{"formula": "Te-doped 3C-SiC (F-43m) with 3.7% of the Si sites substituted (1.8×10²¹ cm⁻³)", "case": "regular array of uncharged dopant atoms, r2SCAN-optimized cell of the undoped host, site point group -43m, spin-orbit effects omitted", "xc": "r2SCAN meta-GGA", "remark": "not checked against measurements; another form is close in energy, and other methods may prefer it", "number of free electrons per dopant atom": 2}
{"formula": "Zr-doped ZnO (P63mc, 1.39% of Zn sites substituted, 5.9×10²⁰ cm⁻³)", "case": "periodically doped with neutral impurities, r2SCAN cell parameters from before doping, excluding SOC", "xc": "r2SCAN meta-GGA", "remark": "not checked against measurements", "number of free electrons per dopant atom": 2}
{"formula": "Hf-doped InGaZnO4 (R3m, 6.25% of Zn sites, 7.7×10²⁰ cm⁻³)", "case": "layered Ga/Zn ordering, periodically repeated neutral impurities, r2SCAN lattice of the pure host crystal, spin-orbit coupling not included", "xc": "LAK on r²SCAN geometries", "remark": "not checked against measurements", "number of free electrons per dopant atom": 2}
{"formula": "InAs (F-43m) at 6.25% Te occupancy of the As site (1.1×10²¹ Te atoms per cm³)", "case": "non-SOC calculation, ordered array of charge-neutral dopants, undoped r2SCAN+rVV10 cell parameters", "xc": "r2SCAN meta-GGA", "remark": "not checked against measurements", "number of free electrons per dopant atom": 1}
{"formula": "hafnium-doped R3m InGaZnO4 with a dopant concentration of 1.4×10²¹ cm⁻³ (11.1% of the zinc sites)", "case": "layered Ga/Zn ordering, periodically repeated neutral impurities, r2SCAN lattice of the pure host crystal, spin-orbit coupling not included", "xc": "HSE06 on r²SCAN geometries", "remark": "not checked against measurements", "number of free electrons per dopant atom": 2, "calculated bandgap of the undoped material [eV]": 2.995}
{"formula": "Sn-doped GaAs (F-43m, 6.9×10²⁰ cm⁻³, 3.12% of Ga sites substituted)", "case": "periodically doped with neutral impurities, r2SCAN cell parameters from before doping, excluding SOC", "xc": "LAK on r²SCAN geometries", "remark": "not checked against measurements", "number of free electrons per dopant atom": 1}
{"formula": "As-doped Ge (Fd-3m, 3.4×10²⁰ cm⁻³, 0.781 at.% substitutional As)", "case": "periodic dopants in charge state q = 0, undoped lattice parameters from r2SCAN, w/o SOC, CB edge taken as E_c(L)", "xc": "TASK on r²SCAN geometries", "remark": "not checked against measurements", "number of free electrons per dopant atom": 1}
{"formula": "Ge (Fd-3m) with Bi on 1.56% of the Ge sites (6.8×10²⁰ cm⁻³)", "case": "periodic array of neutral dopants, at the undoped r2SCAN lattice, no spin-orbit coupling, conduction band edge taken at L", "xc": "HSE06 on r²SCAN geometries", "remark": "not checked against measurements", "number of free electrons per dopant atom": 1}
{"formula": "As-doped Si (Fd-3m, 3.9×10²⁰ cm⁻³, 0.781 at.% substitutional As)", "case": "periodically doped with neutral impurities, r2SCAN cell parameters from before doping, excluding SOC", "xc": "LAK on r²SCAN geometries", "remark": "not checked against measurements", "number of free electrons per dopant atom": 1}
{"formula": "β-Ga2O3 (C2/m) with Cl on 1.67% of the O sites (9.5×10²⁰ cm⁻³)", "case": "periodic array of neutral dopants, site beside 3 Ga (1 of them tetrahedral), at the undoped r2SCAN lattice, no spin-orbit coupling", "xc": "HSE06 on r²SCAN geometries", "remark": "not checked against measurements", "number of free electrons per dopant atom": 1, "calculated bandgap of the undoped material [eV]": 4.151}
{"formula": "tungsten-doped R3m InGaZnO4 with a dopant concentration of 1.4×10²¹ cm⁻³ (11.1% of the zinc sites)", "case": "non-SOC calculation, crystal with distinct Ga and Zn layers, ordered array of charge-neutral dopants, local symmetry C_s, undoped lattice constants from r2SCAN", "xc": "LAK on r²SCAN geometries", "remark": "not checked against measurements; one dopant per cell can't show mixed charge states", "number of free electrons per dopant atom": 2}
{"formula": "ZnO (P63mc) with Hf on 2.78% of the Zn sites (1.2×10²¹ cm⁻³)", "case": "periodic array of neutral dopants, at the undoped r2SCAN lattice, no spin-orbit coupling", "xc": "TASK on r²SCAN geometries", "remark": "not checked against measurements", "number of free electrons per dopant atom": 2}
{"formula": "SnO2 (tetragonal, P42/mnm) with 1.04% H occupancy of the O site (5.7×10²⁰ cm⁻³)", "case": "periodically doped with neutral impurities, r2SCAN cell parameters from before doping, excluding SOC", "xc": "r2SCAN meta-GGA", "remark": "not checked against measurements", "number of free electrons per dopant atom": 1}
{"formula": "Si-doped InGaZnO4 (R3m, 4% of In sites, 4.9×10²⁰ cm⁻³)", "case": "layered Ga/Zn ordering, periodically repeated neutral impurities, r2SCAN lattice of the pure host crystal, spin-orbit coupling not included", "xc": "r2SCAN meta-GGA", "remark": "not checked against measurements", "number of free electrons per dopant atom": 1}
{"formula": "ZnO (P63mc) with Ga on 1.39% of the Zn sites (5.9×10²⁰ cm⁻³)", "case": "periodic array of neutral dopants, at the undoped r2SCAN lattice, no spin-orbit coupling", "xc": "TASK on r²SCAN geometries", "remark": "not checked against measurements", "number of free electrons per dopant atom": 1}
{"formula": "As-doped 3C-SiC (F-43m) with 6.25% of the Si sites substituted (3.0×10²¹ cm⁻³)", "case": "periodically doped with neutral impurities, r2SCAN cell parameters from before doping, excluding SOC", "xc": "TASK on r²SCAN geometries", "remark": "not checked against measurements", "number of free electrons per dopant atom": 1}
{"formula": "Te-doped InP (F-43m, 6.1×10²⁰ cm⁻³, 3.12% of P sites substituted)", "case": "non-SOC calculation, ordered array of charge-neutral dopants, undoped r2SCAN+rVV10 cell parameters", "xc": "TASK on r²SCAN geometries", "remark": "not checked against measurements", "number of free electrons per dopant atom": 1}
{"formula": "S-doped GaAs (F-43m, 3.4×10²⁰ cm⁻³, 1.56% of As sites substituted)", "case": "periodically doped with neutral impurities, r2SCAN cell parameters from before doping, excluding SOC", "xc": "LAK on r²SCAN geometries", "remark": "not checked against measurements", "number of free electrons per dopant atom": 1}
{"formula": "3C polytype of SiC (F-43m) in which arsenic substitutes for 1.56% of the silicon atoms (7.6×10²⁰ dopants per cm³)", "case": "periodically doped with neutral impurities, r2SCAN cell parameters from before doping, excluding SOC", "xc": "LAK on r²SCAN geometries", "remark": "not checked against measurements", "number of free electrons per dopant atom": 1}
{"formula": "Ge (Fd-3m) with Sb on 0.463% of the Ge sites (2.0×10²⁰ cm⁻³)", "case": "periodic array of neutral dopants, at the undoped r2SCAN lattice, no spin-orbit coupling, conduction band edge taken at L", "xc": "LAK on r²SCAN geometries", "remark": "not checked against measurements", "number of free electrons per dopant atom": 1}
{"formula": "2H-MoSe2 (P63/mmc) with Re on 12.5% of the Mo sites (2.0×10²¹ cm⁻³)", "case": "bulk layered crystal, periodic array of neutral dopants, at the undoped r2SCAN+rVV10 lattice, no spin-orbit coupling", "xc": "LAK on r²SCAN+rVV10 geometries", "remark": "not checked against measurements", "number of free electrons per dopant atom": 1}
{"formula": "SnO2 (P42/mnm) with W on 6.25% of the Sn sites (1.7×10²¹ cm⁻³)", "case": "periodic array of neutral dopants, at the undoped r2SCAN lattice, no spin-orbit coupling", "xc": "TASK on r²SCAN geometries", "remark": "not checked against measurements; one dopant per cell can't show mixed charge states; dopant states pin the Fermi level, so the carrier count is an estimate", "number of free electrons per dopant atom": 0.24}
{"formula": "bulk GaN (P63mc) in which germanium occupies 2.78% of the gallium positions (impurity density 1.2×10²¹ cm⁻³)", "case": "periodically doped with neutral impurities, r2SCAN cell parameters from before doping, excluding SOC", "xc": "LAK on r²SCAN geometries", "remark": "not checked against measurements", "number of free electrons per dopant atom": 1}
{"formula": "3C polytype of SiC (F-43m) in which nitrogen substitutes for 0.926% of the carbon atoms (4.5×10²⁰ dopants per cm³)", "case": "periodically doped with neutral impurities, r2SCAN cell parameters from before doping, excluding SOC", "xc": "TASK on r²SCAN geometries", "remark": "not checked against measurements", "number of free electrons per dopant atom": 1}
{"formula": "bulk GaN (P63mc) in which sulfur occupies 2.78% of the nitrogen positions (impurity density 1.2×10²¹ cm⁻³)", "case": "periodically doped with neutral impurities, r2SCAN cell parameters from before doping, excluding SOC", "xc": "HSE06 on r²SCAN geometries", "remark": "not checked against measurements", "number of free electrons per dopant atom": 1, "calculated bandgap of the undoped material [eV]": 3.199}
{"formula": "tungsten-doped R3m InGaZnO4 with a dopant concentration of 3.1×10²¹ cm⁻³ (25% of the zinc sites)", "case": "non-SOC calculation, crystal with distinct Ga and Zn layers, ordered array of charge-neutral dopants, local symmetry C_s, undoped lattice constants from r2SCAN", "xc": "HSE06 on r²SCAN geometries", "remark": "not checked against measurements; another form is close in energy, and other methods may prefer it; one dopant per cell can't show mixed charge states", "number of free electrons per dopant atom": 1}
{"formula": "SnO2 (P42/mnm) with Sb on 6.25% of the Sn sites (1.7×10²¹ cm⁻³)", "case": "periodic array of neutral dopants, at the undoped r2SCAN lattice, no spin-orbit coupling", "xc": "LAK on r²SCAN geometries", "remark": "not checked against measurements", "number of free electrons per dopant atom": 1}
{"formula": "InGaZnO4 (R3m) with Nb on 11.1% of the Zn sites (1.4×10²¹ cm⁻³)", "case": "crystal with Ga and Zn in separate layers, periodic array of neutral dopants, at the undoped r2SCAN lattice, no spin-orbit coupling", "xc": "TASK on r²SCAN geometries", "remark": "not checked against measurements; one dopant per cell can't show mixed charge states", "number of free electrons per dopant atom": 1}
{"formula": "Si (Fd-3m) substitutionally doped with 1.5×10²¹ cm⁻³ Bi (3.12 at.%)", "case": "periodically doped with neutral impurities, r2SCAN cell parameters from before doping, excluding SOC", "xc": "LAK on r²SCAN geometries", "remark": "not checked against measurements", "number of free electrons per dopant atom": 1}
{"formula": "Ge (Fd-3m) with P on 3.12% of the Ge sites (1.4×10²¹ cm⁻³)", "case": "periodic array of neutral dopants, at the undoped r2SCAN lattice, no spin-orbit coupling, conduction band edge taken at L", "xc": "LAK on r²SCAN geometries", "remark": "not checked against measurements", "number of free electrons per dopant atom": 1}
{"formula": "Bi-doped 3C-SiC (F-43m) with 3.7% of the Si sites substituted (1.8×10²¹ cm⁻³)", "case": "periodically doped with neutral impurities, r2SCAN cell parameters from before doping, excluding SOC", "xc": "HSE06 on r²SCAN geometries", "remark": "not checked against measurements", "number of free electrons per dopant atom": 1, "calculated bandgap of the undoped material [eV]": 2.224}
{"formula": "InAs (F-43m) with S on 6.25% of the As sites (1.1×10²¹ cm⁻³)", "case": "periodic array of neutral dopants, at the undoped r2SCAN+rVV10 lattice, no spin-orbit coupling", "xc": "r2SCAN meta-GGA", "remark": "not checked against measurements", "number of free electrons per dopant atom": 1}